When ordered Cd0.5Zn0.5S [R3m, No. 160] is calculated with DFT-PBEsol (remark: doubtful), the static dielectric constant is 9.7. We ran DFT-PBEsol on ordered Ga0.2Al0.8As [R3m, No. 160] (remark: doubtful) and found that its static dielectric constant is 12.3. When anatase-type ZrO2 [I41/amd] (-2.25% uniaxial strain along [001], other dimensions held) is calculated with DFT-PBEsol, the static dielectric constant is 15.2. As measured, unstrained ZrO2 (phase not stated) has a static permittivity of 25 (approximate value). We ran DFT (LDA) on cubic BaZrO3 [Pm-3m] (+2.4% uniaxial strain along [111], other dimensions held) and found that its static dielectric constant is 66.9. In experiments on unstrained BaZrO3 (perovskite, Pm-3m), the static permittivity is 40 (ceramic). When In5GaP6 [P31m] is calculated with DFT-PBE (remark: doubtful), the static dielectric constant is 14.0. We ran DFT-PBEsol on GeSiN2O [Cc, No. 9] (-1% axial strain in the [010] direction) and found that its static dielectric constant is 6.8. When Al2O3 (aluminum(III) oxide) [R-3, No. 148] (biaxial ε_∥ = -4.5%, (0001) plane) is calculated with DFT-PBE, the static dielectric constant is 8.4. Experimentally, unstrained Al2O3 (amorphous) has a static permittivity of 9.8 (ac value). We ran DFT-PBE on rock-salt calcium monosulfide [Fm-3m, No. 225] (biaxial ε_∥ = +1.5%, (001) plane) and found that its static dielectric constant is 13.0. Experimentally, unstrained CaS (Fm-3m) has a static permittivity of 9.3. When Ba2AlTaO6 (barium aluminum tantalate) [P4/mmm, No. 123] is calculated with DFT-PBEsol (remark: doubtful), the static dielectric constant is 37.8. We ran DFT-PBE on ordered In0.5Al0.5P [P-4m2, No. 115] (under biaxial strain of +1% in the (001) plane, other dimensions fixed) and found that its static dielectric constant is 12.5. We ran DFT-PBEsol on SnCdS2 [R-3m, No. 166] (constrained to the PbCdS2 lattice) (remark: doubtful) and found that its static dielectric constant is 134.1. We ran PBE+D3(BJ) on SnO2 (tin(IV) oxide) [P63mc, No. 186] and found that its static dielectric constant is 9.0. In the lab, SnO2 (cassiterite, P42/mnm) shows a static permittivity of 14 (natural mineral grains). When CdInAlO4 [R3m, No. 160] (biaxial ε_∥ = -0.75%, (0001) plane) is calculated with DFT-PBEsol (remark: doubtful), the static dielectric constant is 10.4. We ran DFT-PBEsol on InAlO3 [P63/mmc, No. 194] (-1% axial strain in the [0001] direction) and found that its static dielectric constant is 10.3. We ran DFT-PBE on α-calcium dihydride (biaxial ε_∥ = -2.4%, (010) plane) and found that its static dielectric constant is 11.2. We ran DFT-r2SCAN on InGa3AlP5 [R3m, No. 160] (under biaxial strain of +2.25% in the (0001) plane, other dimensions fixed) and found that its static dielectric constant is 11.8. When Sc2InAlN4 [P2/m, No. 10] is calculated with DFT-PBE, the static dielectric constant is 63.1. We ran DFT-PBEsol on Li4PCl [R-3m, No. 166] (biaxial ε_∥ = -1.5%, (0001) plane) (remark: doubtful) and found that its static dielectric constant is 19.8. We ran DFT-PBE on BaReH9 (barium rhenium hydride) [P63/mmc, No. 194] (constrained to the SrReH9 lattice) and found that its static dielectric constant is 9.9. When HfGeO4 (hafnium germanate) [Cmmm, No. 65] (biaxial ε_∥ = -1.6%, (010) plane) is calculated with DFT-PBEsol, the static dielectric constant is 20.3. When ScGa2AlN4 [P3m1, No. 156] (pressurized to 4 GPa) is calculated with DFT-PBE, the static dielectric constant is 11.1. We ran DFT-r2SCAN on w-boron nitride [P63mc, No. 186] (ε = +3% along [0001], all other strain components zero) and found that its static dielectric constant is 7.1. As measured, unstrained BN (phase not stated) has a static permittivity of 7.1 (298 K, from infrared measurement). When ordered Sc0.5In0.5N [R-3m, No. 166] (biaxial ε_∥ = -1.6%, (0001) plane) is calculated with DFT-PBEsol, the static dielectric constant is 38.2. We ran DFT-PBEsol on PbGe2Si3N8 [Pm, No. 6] and found that its static dielectric constant is 13.7. When CdGeBr6 [R3, No. 146] is calculated with PBE+D3(BJ), the static dielectric constant is 8.5. When PbTiO3 (lead(II) titanate) [Amm2, No. 38] is calculated with DFT-PBE, the static dielectric constant is 116.6. Experimentally, PbTiO3 (P4mm) has a static permittivity of 200 (ceramic, approximate). When MoSSe [P-6m2, No. 187] (biaxial ε_∥ = +0.8%, (0001) plane) is calculated with PBE+D3(BJ) (remark: doubtful), the static dielectric constant is 14.2. When matlockite-type BaFBr (-2.4% axial strain in the [110] direction) is calculated with DFT-PBEsol, the static dielectric constant is 8.9. We ran DFT-PBE on tetragonal barium dioxide (biaxial ε_∥ = +1%, (110) plane) and found that its static dielectric constant is 20.0. As measured, unstrained BaO2 (C11, I4/mmm) has a static permittivity of 10.7 (at 2 MHz). We ran PBE+D3(BJ) on ordered W0.5Mo0.5S2 [P-6m2, No. 187] (biaxial ε_∥ = -1.2%, (0001) plane) and found that its static dielectric constant is 12.2. When CaTiO3 (calcium titanium trioxide) [P4mm, No. 99] is calculated with DFT-PBEsol (remark: doubtful), the static dielectric constant is 48.2. In experiments on CaTiO3 (Pnma), the static permittivity is 165 (293 K, approximate value). We ran DFT-PBE on Sc2InGaO6 [P-3m1] (-1.5% uniaxial strain along [0001]) and found that its static dielectric constant is 27.6.